DFT results

Within r2SCAN, amorphous nickel-zirconium-silicon (58 at.% Ni, 35 at.% Zr and 7 at.% Si) (remark: a learned potential made the glass) is found to have a ρ of 7.67 g/cc.
amorphous germanium-arsenic-sulfur (37 at.% Ge, 30 at.% As and 33 at.% S) was studied in r2SCAN+rVV10 (remark: a learned potential made the glass), where its ρ equals 4.12 g/cc.
Within r2SCAN, amorphous nickel-tantalum (57 at.% Ni and 43 at.% Ta) (remark: a learned potential made the glass) is found to have a ρ of 13.4 g/cc.
Within r2SCAN+rVV10, amorphous Si$_{28.5}$Ca$_{6.7}$Y$_{4.4}$O$_{40.5}$N$_{19.9}$ (remark: a learned potential made the glass) is found to have a ρ of 2.99 g/cc.
amorphous germanium-tellurium-selenium (30 at.% Ge, 22 at.% Te and 48 at.% Se) was studied in r2SCAN+rVV10 (remark: a learned potential made the glass), where its ρ equals 4.60 g/cc.
amorphous Si64P18Ti18 oxide was studied in r2SCAN+rVV10 (remark: a learned potential made the glass), where its ρ equals 2.462 g/cc, its Young modulus equals 62.812 GPa, its avg. CN of cations equals 4.152, its mean bond distance equals 1.654 Å and its formation energy equals -2.889 eV atom⁻¹.
amorphous Hf-Mg-O (cation ratio Hf:Mg = 65:35) was studied in r2SCAN+rVV10 (remark: a learned potential made the glass), where its ρ equals 7.813 g/cc, its Young modulus equals 144.621 GPa, its avg. CN of cations equals 5.816, its mean bond distance equals 2.081 Å and its formation energy equals -3.509 eV atom⁻¹.
Within r2SCAN, amorphous nickel-nitrogen (72 at.% Ni and 28 at.% N) (remark: a learned potential made the glass) is found to have a ρ of 7.51 g/cc.
Within r2SCAN+rVV10, amorphous Si-Ge-Al-O (cation ratio Si:Ge:Al = 52:34:14) (remark: a learned potential made the glass) is found to have a ρ of 2.89 g/cc.
Within r2SCAN+rVV10, amorphous B52Si22Al16Zn10 oxide (remark: a learned potential made the glass) is found to have a ρ of 2.433 g/cc, a Young modulus of 50.841 GPa, an avg. CN of cations of 3.584, a mean bond distance of 1.590 Å and a formation energy of -2.636 eV atom⁻¹.
Within r2SCAN+rVV10, amorphous As35Te60Se5 (remark: a learned potential made the glass) is found to have a ρ of 5.33 g/cc.
Within r2SCAN+rVV10, amorphous In-Sn-Mg-Ge-O (cation ratio In:Sn:Mg:Ge = 41:30:17:12) (remark: a learned potential made the glass) is found to have a ρ of 6.068 g/cc, a Young modulus of 110.966 GPa, an avg. CN of cations of 5.506, a mean bond distance of 2.074 Å and a formation energy of -1.921 eV atom⁻¹.
Within r2SCAN+rVV10, amorphous B-Si-Mg-P-O (cation ratio B:Si:Mg:P = 30:26:24:20) (remark: a learned potential made the glass) is found to have a ρ of 2.338 g/cc, a Young modulus of 56.288 GPa, an avg. CN of cations of 3.935, a mean bond distance of 1.667 Å and a formation energy of -2.719 eV atom⁻¹.
amorphous Si$_{39.3}$B$_{3.4}$O$_{4.6}$N$_{52.7}$ was studied in r2SCAN+rVV10 (remark: a learned potential made the glass), where its ρ equals 2.97 g/cc.
amorphous B70Si30 oxide was studied in r2SCAN+rVV10 (remark: a learned potential made the glass), where its ρ equals 1.96 g/cc.
Within r2SCAN+rVV10, amorphous P-doped SiO$_2$ (21 cation % P) (remark: a learned potential made the glass) is found to have a ρ of 2.37 g/cc.
amorphous silver-germanium-tellurium-selenium (13 at.% Ag, 48 at.% Ge, 26 at.% Te and 13 at.% Se) was studied in r2SCAN+rVV10 (remark: a learned potential made the glass), where its ρ equals 5.808 g/cc, its Young modulus equals 41.478 GPa, its mean number of nearest neighbours equals 3.740, its mean bond distance equals 2.646 Å and its formation energy equals 0.037 eV atom⁻¹.
Within r2SCAN+rVV10, amorphous germanium-selenium-sulfur (31 at.% Ge, 33 at.% Se and 36 at.% S) (remark: a learned potential made the glass) is found to have a ρ of 3.321 g/cc, a Young modulus of 14.566 GPa, a mean number of nearest neighbours of 2.620, a mean bond distance of 2.298 Å and a formation energy of -0.231 eV atom⁻¹.
Within r2SCAN+rVV10, amorphous Nb/Hf-doped Ta$_2$O$_5$ (12 cation % Nb and 10 cation % Hf) (remark: a learned potential made the glass) is found to have a ρ of 7.156 g/cc, a Young modulus of 89.220 GPa, an avg. CN of cations of 5.613, a mean bond distance of 1.974 Å and a formation energy of -3.053 eV atom⁻¹.
Within r2SCAN+rVV10, amorphous Si68Al26Ca6 oxynitride with 45% N (remark: a learned potential made the glass) is found to have a ρ of 2.87 g/cc.
amorphous Ge48In13Se27Te12 was studied in r2SCAN+rVV10 (remark: a learned potential made the glass), where its ρ equals 5.330 g/cc, its Young modulus equals 42.821 GPa, its mean number of nearest neighbours equals 3.403, its mean bond distance equals 2.595 Å and its formation energy equals -0.106 eV atom⁻¹.
Within r2SCAN+rVV10, Si–Y–Al–O–N glass (30.1 at.% Si, 6.8 at.% Y, 3.2 at.% Al, 28.7 at.% O and 31.1 at.% N) (remark: a learned potential made the glass) is found to have a ρ of 3.267 g/cc, a Young modulus of 151.915 GPa, an avg. CN of cations of 4.379, a mean bond distance of 1.869 Å and a formation energy of -2.079 eV atom⁻¹.
amorphous W65Si35 was studied in r2SCAN (remark: a learned potential made the glass), where its ρ equals 14.282 g/cc, its mean number of nearest neighbours equals 12.252, its mean bond distance equals 2.781 Å and its formation energy equals 0.128 eV atom⁻¹.
amorphous TiZr was studied in r2SCAN (remark: a learned potential made the glass), where its ρ equals 5.68 g/cc.
amorphous Zn-Ge-W-In-O (cation ratio Zn:Ge:W:In = 44:30:20:6) was studied in r2SCAN+rVV10 (remark: a learned potential made the glass), where its ρ equals 5.48 g/cc.
amorphous cobalt-zirconium-tantalum (83 at.% Co, 10 at.% Zr and 7 at.% Ta) was studied in r2SCAN (remark: a learned potential made the glass; some cells are partly ordered), where its ρ equals 9.42 g/cc.
amorphous Y$_{12.3}$O$_{62.8}$Al$_{10.8}$Si$_{14.1}$ was studied in r2SCAN+rVV10 (remark: a learned potential made the glass), where its ρ equals 3.51 g/cc.
Within r2SCAN+rVV10, amorphous Ta-Al-Hf-O (cation ratio Ta:Al:Hf = 59:25:16) (remark: a learned potential made the glass) is found to have a ρ of 7.023 g/cc, a Young modulus of 111.535 GPa, an avg. CN of cations of 5.495, a mean bond distance of 1.962 Å and a formation energy of -3.166 eV atom⁻¹.
amorphous In-Ga-Mg-Zn-O (cation ratio In:Ga:Mg:Zn = 49:32:12:7) was studied in r2SCAN+rVV10 (remark: a learned potential made the glass), where its ρ equals 6.00 g/cc.
amorphous Y52Hf48 oxide was studied in r2SCAN+rVV10 (remark: a learned potential made the glass), where its ρ equals 7.225 g/cc, its Young modulus equals 118.058 GPa, its avg. CN of cations equals 6.374, its mean bond distance equals 2.208 Å and its formation energy equals -3.789 eV atom⁻¹.
amorphous (Ge$_{0.89}$Ti$_{0.11}$)O$_2$ was studied in r2SCAN+rVV10 (remark: a learned potential made the glass), where its ρ equals 3.61 g/cc.
Within r2SCAN+rVV10, amorphous Zr72Hf28 oxynitride with 16% N (remark: a learned potential made the glass) is found to have a ρ of 6.637 g/cc, a Young modulus of 145.894 GPa, an avg. CN of cations of 6.278, a mean bond distance of 2.133 Å and a formation energy of -3.324 eV atom⁻¹.